Computed values

Q: What does DFT-r2SCAN give for Rh<sub>4</sub>SrAs<sub>2</sub> in P4<sub>2</sub>/mnm?
A: The plasma energy (a) is 2.8 eV and the plasma energy (c) is 5.4 eV.

Task: estimate the DFT-r2SCAN result for Ca2SnGe2 in P4/mbm.
Answer: plasma energy 4.1 eV, root mean square Fermi speed 0.65 ×10⁶ m/s, coupling weighted logarithmic mean phonon energy 12 meV, coupling weighted root mean square phonon energy 14 meV, lambda times mean square phonon energy 110 meV² and phonon energy below which half of lambda lies 12 meV

Q: What does DFT-r2SCAN give for Heusler ScPd2Sn in Fm-3m?
A: The plasma energy is 4.5 eV, the root mean square Fermi speed is 0.57 ×10⁶ m/s, the coupling weighted logarithmic mean phonon energy is 7.6 meV, the coupling weighted root mean square phonon energy is 9.8 meV, the lambda times mean square phonon energy is 72 meV² and the phonon energy below which half of lambda lies is 7.1 meV.

Task: estimate the DFT-r2SCAN result for titanium diphosphide in Pnma.
Answer: plasma energy (a) 2.4 eV, plasma energy (b) 2.5 eV and plasma energy (c) 1.7 eV

Q: What does PBEsol + spin-orbit coupling give for cuprostibite (dicopper antimonide)?
A: The plasma energy is 6.4 eV, the root mean square Fermi speed is 0.92 ×10⁶ m/s, the coupling weighted logarithmic mean phonon energy is 12 meV, the coupling weighted root mean square phonon energy is 14 meV, the lambda times mean square phonon energy is 60 meV² and the phonon energy below which half of lambda lies is 12 meV.

Q: What does PBEsol + spin-orbit coupling give for SrAu2Ga2 in P4/nmm?
A: The plasma energy is 4.8 eV, the root mean square Fermi speed is 0.65 ×10⁶ m/s, the states of both spins at Fermi level is 0.43 per eV per atom, the electron phonon coupling lambda is 0.68, the transport electron phonon coupling is 0.68 and the phonon energy below which half of the transport coupling lies is 5.6 meV.

Q: What does PBEsol + spin-orbit coupling give for Sc<sub>2</sub>BaSb<sub>2</sub>O in P4/mmm?
A: The plasma energy (a) is 1.7 eV and the plasma energy (c) is 2.9 eV.

Q: What does DFT-r2SCAN give for ErNiAl4 in #63?
A: The plasma energy (a) is 5.3 eV, the plasma energy (b) is 2.9 eV and the plasma energy (c) is 4.8 eV.

Q: What does DFT-r2SCAN give for tetradymite-type Hf<sub>2</sub>PTe<sub>2</sub> in R-3m?
A: The plasma energy (a) is 4.5 eV and the plasma energy (c) is 1.4 eV.

Q: What does DFT-r2SCAN give for Ag<sub>2</sub>SrGe<sub>2</sub> in I4/mmm?
A: The plasma energy (a) is 4.8 eV and the plasma energy (c) is 6.2 eV.

Q: What does PBEsol + spin-orbit coupling give for Pt<sub>2</sub>PdMg<sub>3</sub>Sc<sub>3</sub> in P-62m?
A: The plasma energy is 2.8 eV, the root mean square Fermi speed is 0.24 ×10⁶ m/s, the coupling weighted logarithmic mean phonon energy is 7.8 meV, the coupling weighted root mean square phonon energy is 14 meV, the lambda times mean square phonon energy is 150 meV² and the phonon energy below which half of lambda lies is 9.4 meV.

Q: What does DFT-PBEsol give for SnGdO in P4/nmm?
A: The plasma energy (carriers by spin, each) is 3.4 eV, the states at Fermi level (carriers by spin, each) is 0.10 per eV per atom, the electron phonon coupling lambda (carriers by spin, each) is 0.47 and the transport electron phonon coupling (carriers by spin, each) is 0.58.